First-principles data

At the r²SCAN level, neutral antisite As on the Ga sublattice (As_{Ga}) (site 3 of 4) in rhombohedral Al3Ga4P4As3 [R3m, no. 160] (42-atom supercell, referenced to the pure elements) shows a formation energy of 2.68 eV. At the TM level, neutral antisite Pd on the Se sublattice (Pd_{Se}) (site 3 of 3) in monoclinic PdTa2Se6 [C2/m, no. 12] (27-atom supercell, referenced to the pure elements) (remark: doubtful: it includes the strain energy of another functional's geometry) shows a formation energy of 1.84 eV. According to HSE06, a neutral Pt vacancy in PtSnS [Pca21] (24-atom cell, from the pure elements) (remark: doubtful: it includes the strain energy of another functional's geometry) has a formation energy of 3.36 eV. According to PET-MAD-S 1.6 (machine-learned potential), a neutral Pd vacancy (next to 4 Nb and 8 Pd) in CaNbPd6 [P4/mmm] (32-atom cell, from the pure elements) has a formation energy of 2.15 eV. At the mBEEF level, a neutral Mg interstitial (Mg_{i}) in monoclinic GaIn2Mg5 [C2/m, no. 12] (32-atom supercell, referenced to the pure elements) (remark: doubtful: it includes the strain energy of another functional's geometry) shows a formation energy of 0.85 eV. According to rev-vdW-DF2, neutral antisite In on the Sb sublattice (In_{Sb}) (next to 1 Al and 3 In) in triclinic Al3In3P4Sb2 [P1, no. 1] (24-atom supercell, referenced to the pure elements) (remark: doubtful: it includes the strain energy of another functional's geometry) has a formation energy of 1.38 eV. According to PET-OMat-S (machine-learned potential), a neutral W vacancy (V_{W}) in monoclinic Ni2Pt2W [C2/m, no. 12] (30-atom supercell, referenced to the pure elements) has a formation energy of 2.90 eV. According to SevenNet-l3i5 (machine-learned potential), a neutral O vacancy (V_{O}) in tetragonal Au2BaO2 [I41/amd, no. 141] (30-atom supercell, referenced to the pure elements) has a formation energy of 2.06 eV. According to PBEsol, a neutral Sr interstitial (Sr_{i}) in tetragonal ordered SrZn2In0.5Al1.5 [P-4m2, no. 115] (30-atom supercell, referenced to the pure elements) (remark: doubtful) has a formation energy of 3.14 eV. According to AM05, a neutral In vacancy (V_{In}) (site 1 of 3) in orthorhombic ordered In0.5Al0.5P0.5Sb0.5 [Pmm2, no. 25] (24-atom supercell, referenced to the pure elements) (remark: doubtful: it includes the strain energy of another functional's geometry) has a formation energy of 1.30 eV. At the MACE-MPA-0 (machine-learned potential) level, a neutral In vacancy (V_{In}) in hexagonal In2MnZr6 [P-62m, no. 189] (27-atom supercell, referenced to the pure elements) shows a formation energy of 2.54 eV. According to HSE06, a neutral Cd interstitial in MgCdS2 [Pmc21] (32-atom cell, from the pure elements) has a formation energy of 2.81 eV. At the HSE06 level, neutral antisite Au on the Ag sublattice (Au_{Ag}) in orthorhombic AgAu4Pt [Cmmm, no. 65] (36-atom supercell, referenced to the pure elements) (remark: doubtful: it includes the strain energy of another functional's geometry) shows a formation energy of 0.16 eV. At the OFR2 level, a neutral Te vacancy (V_{Te}) (site 3 of 9) in triclinic In3BiSb2Te9 [P1, no. 1] (30-atom supercell, referenced to the pure elements) (remark: doubtful: it includes the strain energy of another functional's geometry) shows a formation energy of 1.50 eV. According to BLYP, a neutral Os interstitial in Sr2OsH6 [Fm-3m] (72-atom cell, from the pure elements) (remark: doubtful: it includes the strain energy of another functional's geometry) has a formation energy of 4.25 eV. At the HSE06 level, a neutral Te vacancy (V_{Te}) (site 4 of 5) in orthorhombic Cd4Mg2SeTe5 [Pmm2, no. 25] (24-atom supercell, referenced to the pure elements) (remark: doubtful: it includes the strain energy of another functional's geometry) shows a formation energy of 3.09 eV.